DFT results

When cubic CaY₇ in Fm-3m is calculated with DFT-r2SCAN, the relative change in magnetic moment per unit volumetric strain, (dM/M)/(dV/V) is 0.42 and the bulk modulus is 36.3 GPa.